Calculated properties

When a (11-20) slab of hcp titanium (8.8 Å film) is calculated with PBE (remark: doubtful), the near-Fermi-level density of states (DOS, window half-width ≈ 0.2 eV) is 1.104 states/eV per atom.
When a Si-on-In substitution (site 2 of 3) in InN2Sc in P2/m (25% Si) is calculated with PBEsol, the a is 5.473 Å, the lattice constant b is 3.243 Å, the cell parameter along the c axis is 10.52 Å, the average of the 6 shortest interatomic distances from the doping site is 2.164 Å and the change in average atomic volume is -2.752 %.
When Zr substituting for Y (site 1 of 2) in YGaAlN3 in Cm (25% Zr) is calculated with WC, the theoretical widest band gap in the vicinity of the Fermi level is 2.069 eV and the theoretical energy of the lowest unoccupied state relative to the highest occupied state is 0.000 eV.
We ran LDA on a neutral missing Ga atom (next to 1 Ga and 3 Se) in a sheet of Ga2SeTe (36-atom cell) and found that its theoretical widest band gap in the vicinity of the Fermi level is 0.605 eV and its theoretical energy of the lowest unoccupied state relative to the highest occupied state is 0.000 eV.
We ran HSE06 on HgCd2S2Se in P3m1 and found that its theoretical E_gap is 0.97 eV.
When a (100) slab of BrClTi in P4/nmm (4.6 Å film) is calculated with PBEsol, the maximum atom-resolved spin moment is 2.122 Bohr magnetons.
We ran r2SCAN on the (010) surface of NiSb2 in Pnnm (9.4 Å film) and found that its near-Fermi-level density of states (DOS, window half-width ≈ 0.2 eV) is 0.503 states/eV per atom.
We ran PBEsol on the (010) surface of Sc3In2N5 in Immm (9.1 Å film) and found that its ionisation energy is 4.12 eV.
We ran PBEsol on a (11-20) slab of AsBrCd2 in P3m1 (4.5 Å film) and found that its ionisation energy is 5.50 eV.
We ran PBEsol on neutral O in an interstitial position in CNb3P2 in R32 (24-atom cell) and found that its near-Fermi-level density of states (DOS, window half-width ≈ 0.4 eV) is 0.467 states/eV per atom.
When a (001) slab of silver perrhenate in I41/a (11.6 Å film) is calculated with r2SCAN, the mean nearest-neighbour (NN) spacing is 1.874 Å, the distance between the top and bottom atomic planes of the slab is 10.74 Å and the shortest interatomic distance is 1.734 Å.
When a (100) slab of Au3In in Pmmn (9.4 Å film) is calculated with PBEsol, the work function is 4.93 eV.
When the (110) surface of MnRh in Pm-3m (4.2 Å film) is calculated with LDA, the work function is 5.01 eV.
We ran MS2 on NbSSe3W in P3m1 (remark: doubtful) and found that its near-Fermi-level density of states (DOS, window half-width ≈ 0.4 eV) is 0.396 states/eV per atom.
We ran PBE on a (100) slab of KLi2PS4 in I-42m (13.0 Å film) and found that its ionisation energy is 5.83 eV.
We ran PET-OMat-S (machine-learned potential) on a (010) slab of Co2HfSi2W in Pmc21 (14.1 Å film) and found that its surface energy γ is 2.50 J m-2.
We ran PET-MAD-S 1.6 (machine-learned potential) on AlAsCa in P3m1 and found that its formation energy is -0.73 eV/atom.
We ran AM05 on C2HfNb in R-3m and found that its near-Fermi-level density of states (DOS, window half-width ≈ 0.4 eV) is 0.309 states/eV per atom.
We ran HSE03 on a 2D sheet of Br2NbP2Sc in Pm (1 layer) and found that its theoretical lowest direct band-gap energy E_dir is 1.643 eV.
When a 2D sheet of Sb2SeTe2 in R3m (3 layers) is calculated with r²SCAN+D3(BJ), the energy of cleavage is 0.42 J m-2.
When a (010) slab of indium monoselenide in Pnnm (16.7 Å film) is calculated with PW91 (remark: doubtful: it includes the strain energy of another functional's geometry), the surface energy γ is 0.60 J m-2.
We ran PBEsol on a (001) slab of orthorhombic tungsten phosphide (9.4 Å film) and found that its near-Fermi-level density of states (DOS, window half-width ≈ 0.2 eV) is 0.577 states/eV per atom.
We ran PBEsol on As2MoNb in P-3m1 and found that its near-Fermi-level density of states (DOS, window half-width ≈ 0.4 eV) is 0.468 states/eV per atom.
We ran PET-OMAD-S+D3(BJ) (machine-learned potential) on a 2D sheet of alpha-bismuth(III) selenide (2 layers) and found that its energy of cleavage is 0.65 J m-2.